Computed values

The reaction WF6 → WF5* + F* on amorphous HfO2 with 6.7 OH/nm² (1.19 nm² cell) was studied in HSE06-D3(BJ)//r2SCAN+rVV10 (remark: r2SCAN+rVV10 missed its lab check on barriers; a higher saddle may lie on the way; one patch of a glass that a learned potential made; other bonds change too), where its transition-state energy (relative to the separated reactants) equals -1.66 eV.
Within rev-vdW-DF2//r2SCAN+rVV10, the reaction [C6H15O3Si]* + MoO2Cl2 → Cl* + [C6H15O3Si]MoO2Cl* at a full inhibitor layer of trimethoxy(propyl)silane (bound by Si(nPr)(OMe)3 → SiC6H15O3* + ½ H2; 1.8 per nm²) on clean Pt(111) surface (1.67 nm² cell) (remark: not checked against measurements; the top may be a constrained point on the way into the layer) is found to have a transition-state energy (relative to the separated reactants) of -0.10 eV.
Within HSE06-D3(BJ)//r2SCAN+rVV10, the reaction [C2H3O2]* + Hf(OtBu)4 → OtBu* + [C2H3O2]Hf(OtBu)3 (Hf(OtBu)4 = tetrakis(tert-butoxo)hafnium) at a full inhibitor layer of acetic acid (bound by AcOH + NH2* → C2H3O2* + NH3; 4.3 per nm²) on amorphous Si3N4 with 4.3 NH2 and 4.3 NH per nm² (1.16 nm² cell) (remark: not checked against measurements; a higher saddle may lie on the way; from a constrained structure, not a true saddle; its edge-sharing tetrahedra may be unusually reactive; one patch of a glass that a learned potential made; the slab has a lower form) is found to have a transition-state energy (relative to the separated reactants) of 2.08 eV.
The reaction O-H* + HfCl4 → O-HfCl3* + HCl at a full inhibitor layer of 1,3-diisopropylimidazol-2-ylidene (bound by IiPr + H* → C9H17N2*; 0.7 per nm²) on amorphous SiO2 with 4.1 OH/nm² (1.45 nm² cell) was studied in rev-vdW-DF2//r2SCAN+rVV10 (remark: not checked against measurements; one patch of a glass that a learned potential made; the slab has a lower form), where its transition-state energy (relative to the separated reactants) equals -1.04 eV, its activation barrier (from the adsorbed state) equals 1.08 eV, its shift of the transition-state energy by the inhibitor (inhibited less uninhibited surface, each at its best site) equals -0.58 eV, its reaction energy (from the separated reactants to the adsorbed products) equals -1.92 eV and its reaction energy (from the separated reactants to the separated products) equals -1.57 eV.
Within rev-vdW-DF2//r2SCAN+rVV10, the reaction SiH2I2 → SiHI2* + H* at a full inhibitor layer of butanethiol (bound by BuSH → C4H9S* + ½ H2; 6.1 per nm²) on clean Cu(111) surface (1.48 nm² cell) (remark: not checked against measurements; a higher saddle may lie on the way; an unconfirmed saddle; other bonds change too; the inhibitors move aside, over an unknown barrier) is found to have a transition-state energy (relative to the separated reactants) of 2.23 eV, an activation barrier (from the adsorbed state) of 2.52 eV and a shift of the transition-state energy by the inhibitor (inhibited less uninhibited surface, each at its best site) of 3.00 eV.
Within HSE06-D3(BJ)//r2SCAN+rVV10 with a ωB97M-V cluster correction, the etch step (*Ge)GeCl3 + Cl(g) → *Ge• + GeCl4(g) (Cl• breaking the last Ge-Ge back bond; once the site has reacted with 2 Cl2) on (100)-(2×1) Si0.5Ge0.5 with one Cl on each dimer atom (at a site where one Ge atom starts bonded to Cl at 2.17, Cl at 2.17, Cl at 2.18, Ge at 2.57 Å, 1.22 nm² cell) (remark: r2SCAN+rVV10 missed its lab check on barriers; a lower path may exist; includes the strain of a crowded layer; one random arrangement of the alloy; semilocal DFT tends to lower or remove radicals' barriers; without the halogen atom's spin-orbit coupling) is found to have a transition-state energy (relative to the separated reactants) of 0.35 eV.
The reaction Mo(cht)(CO)3 → C10H7MoO3* + H* (by C-H scission; Mo(cht)(CO)3 = tricarbonyl(cycloheptatriene)molybdenum) at a full inhibitor layer of aniline (bound by aniline → C6H6N* + ½ H2; 2.0 per nm²), less one molecule per cell, on bare W(110) (1.48 nm² cell) was studied in rev-vdW-DF2//r2SCAN+rVV10 (remark: not checked against measurements), where its transition-state energy (relative to the separated reactants) equals -4.96 eV, its activation barrier (from the adsorbed state) equals 0.23 eV, its shift of the transition-state energy by the inhibitor (inhibited less uninhibited surface, each at its best site) equals 0.28 eV and its reaction energy (from the separated reactants to the adsorbed products) equals -5.93 eV.
Within optB88-vdW//r2SCAN+rVV10, the reaction RuO4 → RuO3* + O* at a full inhibitor layer of methanethiol (bound by MeSH → CH3S* + ½ H2; 6.3 per nm²) on clean Ru(0001) surface (1.57 nm² cell) (remark: not checked against measurements; an unconfirmed saddle; other bonds change too; the inhibitors move aside, over an unknown barrier) is found to have a transition-state energy (relative to the separated reactants) of -2.11 eV and a shift of the transition-state energy by the inhibitor (inhibited less uninhibited surface, each at its best site) of 2.45 eV.